Computed values

[r2SCAN on r2SCAN+rVV10 geometries] aminated (001) surface of monoclinic HfO2 with 3.8 bridging NH2 and 3.8 bridging OH groups per nm², surface Hf atom (bonded to 5 O and N, and to F of the adsorbate; 1.3 Å below the adsorbate-free surface's top heavy atom) beside reacted NF3 (split into F2N (on N) and F (on Hf)), adsorption density 0.95 nm⁻² (remark: the surface is metastable, as it has a lower form; other products may be lower): Bader charge of Hf (ground state) = 2.63 e, Bader charge of Hf (with the core hole, counting its charge) = 2.78 e
[r2SCAN meta-GGA] β-Si3N4 in P63/m, vacancy–hafnium defect pair (VN–HfSi), charge +3, on the N site with 3 Si at 1.73 Å, atom: Hf with 6 N at 1.98 to 2.94 Å, part of the defect (remark: the vacancy's electrons may be shared out unevenly): Bader charge of Hf (ground state) = 2.31 e